DFT results

1. Ba2LuMn4O8 (Cmmm): PBE+U formation energy -2.54 eV per atom